r2SCAN predicts that CsRb2OsO4 (space group I-4m2) has a minimum osmium–oxygen bond distance d_min of 1.84 Å, a minimum rubidium–oxygen bond distance d_min of 2.84 Å and a minimum cesium–oxygen bond distance d_min of 3.08 Å. r2SCAN predicts that Na3Ce2NpS6 (space group C2/m) has a minimum neptunium–sulfur bond distance d_min of 2.83 Å, a minimum cerium–sulfur bond distance d_min of 2.86 Å and a minimum sodium–sulfur bond distance d_min of 2.96 Å. r2SCAN predicts that Sr2Ru2Si2C (space group C2/m) has a minimum ruthenium–carbon bond distance d_min of 1.87 Å, a minimum ruthenium–silicon bond distance d_min of 2.37 Å and a minimum strontium–carbon bond distance d_min of 2.85 Å. r2SCAN gives Sc4SnCBi (space group Cmcm) a minimum scandium–carbon bond distance d_min of 2.24 Å, a minimum scandium–tin bond distance d_min of 3.03 Å and a minimum scandium–bismuth bond distance d_min of 3.04 Å. r2SCAN+rVV10 predicts that RbAgPtCl6 (space group P312) has a minimum platinum–chlorine bond distance d_min of 2.33 Å, a minimum silver–chlorine bond distance d_min of 2.73 Å and a minimum rubidium–chlorine bond distance d_min of 3.22 Å. r2SCAN predicts that Y6PN2S2 (space group C2/m) has a minimum yttrium–nitrogen bond distance d_min of 2.46 Å, a minimum yttrium–phosphorus bond distance d_min of 2.67 Å and a minimum yttrium–sulfur bond distance d_min of 2.68 Å. r2SCAN+U gives Ba2Cu2FeF11 (space group P3_2) a minimum copper–fluorine bond distance d_min of 1.88 Å, a minimum iron–fluorine bond distance d_min of 1.89 Å and a minimum barium–fluorine bond distance d_min of 2.65 Å. r2SCAN gives TiRuRhZn (space group P4mm) a minimum titanium–ruthenium bond distance d_min of 2.59 Å and a minimum rhodium–zinc bond distance d_min of 2.61 Å.